A neutral missing silicon atom in yttrium gold aluminum silicide Y3AuAl3Si2 [#157] (27-atom cell) was studied in hybrid DFT (HSE06), where its density of states within about 0.4 eV of the Fermi energy equals 0.354 states/eV per atom.